Computed values

orthorhombic scandium orthovanadate (space group Cmcm) was studied in r2SCAN, where its volumetric mass density equals 3.40 g/cm^3, its energy above the lowest-energy combination of other phases equals 13 meV per atom and its cohesive energy equals 6.47 eV per atom. In the lab, ScVO4 (I41/amd) shows a density of 3600 kg/m³.

Na2Fe7F18 (space group P1) was studied in r²SCAN+U, where its volumetric mass density equals 3.79 g/cm^3 and its energy above the lowest-energy combination of other phases equals 44 meV per atom.

monoclinic Li3Cr2MoO6 (space group C2/m) was studied in r2SCAN, where its volumetric mass density equals 4.85 g/cm^3, its energy above the lowest-energy combination of other phases equals 60 meV per atom and its cohesive energy equals 5.12 eV per atom.

Within PBEsol, cubic dilithium chromate (space group Fd-3m) is found to have a volumetric mass density of 3.19 g/cm^3. Experiment gives Li2CrO4 (phenacite structure, R-3) a density of 2.426 g/cm³.

Within r2SCAN, L21 Ni2TaGa is found to have a volumetric mass density of 11.77 g/cm^3, a cohesive energy of 5.39 eV per atom and a density of states at the Fermi energy of 0.48 per eV per atom.

cubic Pr2Mn2O7 (space group Fd-3m) was studied in r²SCAN+U, where its volumetric mass density equals 6.24 g/cm^3 and its energy above the lowest-energy combination of other phases equals 41 meV per atom.

rhombohedral TlLuF4 (space group R-3m) was studied in PBE, where its volumetric mass density equals 7.30 g/cm^3, its energy above the lowest-energy combination of other phases equals 9 meV per atom and its cohesive energy equals 5.05 eV per atom.

Within r2SCAN, orthorhombic lithium metaborate (space group Pna21) is found to have a volumetric mass density of 2.88 g/cm^3, an energy above the lowest-energy combination of other phases of -27 meV per atom and a cohesive energy of 5.93 eV per atom. When LiBO2 (P21/c) is measured, the density is 2.18 g/cm³.